Computed values

According to transition-state theory on rev-vdW-DF2//r2SCAN+rVV10, the reaction O-[C3H9Si]* + RuCpEt(CO)2 → O-Ru(C5H5)(CO)2* + [C3H9Si]Et (RuCpEt(CO)2 = dicarbonyl(cyclopentadienyl)(ethyl)ruthenium) at a full inhibitor layer of (dimethylamino)trimethylsilane (bound by SiMe3(NMe2) + H* → SiC3H9* + C2H7N; 2.8 per nm²), less one molecule per cell, on amorphous SiO₂ film surface with an areal OH density of 4.1/nm² (cell footprint 1.45 nm², gas pressure set to 10 Pa) (remark: not checked against measurements; from a constrained structure, not a true saddle; one patch of a glass that a learned potential made; the final products' energy is unknown; the slab has a lower form; with estimated vibrations) has a log10(net TOF / s⁻¹) at 150 °C, without competing reactions of -55.7, a log10(net TOF / s⁻¹) at 250 °C, without competing reactions of -45.3 and a log10(net TOF / s⁻¹) at 350 °C, without competing reactions of -38.2.